Crystal & System & Method & Total chlorine spin population [electrons] & Total nitrogen spin population [electrons] & Total oxygen spin population [electrons] & Total zirconium spin population [electrons] \\
\hline
monoclinic zirconium(IV) oxide & chlorine at the oxygen position neighboring nitrogen at the oxygen position (Cl$_{O}$–N$_{O}$), charge state +3, total spin 1/2, O sites with CN = 3 (avg. O–Zr 2.09 Å) and CN = 3 (avg. 2.09 Å), point group ≈ C1 & hybrid DFT (HSE06) & 0.01 & 0.77 & 0.22 & 0.01 \\